Calculated properties

When a neutral S-site vacancy (VS) (site 2 of 3) in Li$_{5}$AlS$_{4}$ (P2$_{1}$/m) (supercell of 40 atoms) is calculated with DD-RSH-CAM, the calculated width of the largest electronic gap close to E$_{F}$ is 3.943 eV and the calculated gap between the highest occupied and lowest unoccupied levels is 3.943 eV.
We ran HSE06 on In$_{7}$As$_{2}$Sb$_{5}$ (P1) and found that its calculated width of the largest electronic gap close to E$_{F}$ is 0.244 eV and its calculated gap between the highest occupied and lowest unoccupied levels is 0.244 eV.
When Sb replacing N (SbN) (site 1 of 2) in Al$_{6}$N$_{2}$P$_{3}$As (Cm) (1-in-6 replacement) is calculated with HSE06, the calculated width of the largest electronic gap close to E$_{F}$ is 1.005 eV and the calculated gap between the highest occupied and lowest unoccupied levels is 1.005 eV.
We ran B1WC on LiMgH3 (R-3) and found that its calculated width of the largest electronic gap close to E$_{F}$ is 4.910 eV and its calculated gap between the highest occupied and lowest unoccupied levels is 4.910 eV.
When a neutral O interstitial defect (O$_{i}$) in Li$_{3}$LuBr$_{6}$ (C2) (supercell of 50 atoms) is calculated with PBEsol, the calculated width of the largest electronic gap close to E$_{F}$ is 2.721 eV and the calculated gap between the highest occupied and lowest unoccupied levels is 2.721 eV.
We ran r2SCAN on a neutral Ga-site vacancy (VGa) (site 3 of 4) in Ga$_{4}$Al$_{3}$P$_{4}$As$_{3}$ (Imm2) (supercell of 28 atoms) and found that its calculated width of the largest electronic gap close to E$_{F}$ is 0.914 eV and its calculated gap between the highest occupied and lowest unoccupied levels is 0.000 eV.
We ran HISS on a neutral Se-site vacancy (VSe) (site 5 of 6) in Ga$_{8}$TeSe$_{6}$S (P3m1) (supercell of 48 atoms) and found that its calculated width of the largest electronic gap close to E$_{F}$ is 0.902 eV and its calculated gap between the highest occupied and lowest unoccupied levels is 0.902 eV.
We ran WC on Al$_{5}$As$_{2}$Sb$_{3}$ (Cm) and found that its calculated width of the largest electronic gap close to E$_{F}$ is 0.775 eV and its calculated gap between the highest occupied and lowest unoccupied levels is 0.775 eV.
When Cd2Sn2As3Sb (C2) is calculated with HISS+SOC, the calculated width of the largest electronic gap close to E$_{F}$ is 0.269 eV and the calculated gap between the highest occupied and lowest unoccupied levels is 0.269 eV.
We ran HSE06 on Hf replacing Ti (HfTi) in TiSi$_{2}$C$_{3}$ (P3m1) (1-in-9 replacement) and found that its calculated width of the largest electronic gap close to E$_{F}$ is 1.884 eV and its calculated gap between the highest occupied and lowest unoccupied levels is 1.884 eV.
When InGa4Al3Se8 (P3m1) is calculated with HSE06+D3(BJ), the calculated width of the largest electronic gap close to E$_{F}$ is 1.741 eV and the calculated gap between the highest occupied and lowest unoccupied levels is 1.741 eV.
We ran HISS+SOC on Sn$_{4}$S$_{3}$Se$_{4}$Te (Pm) and found that its calculated width of the largest electronic gap close to E$_{F}$ is 0.365 eV and its calculated gap between the highest occupied and lowest unoccupied levels is 0.365 eV.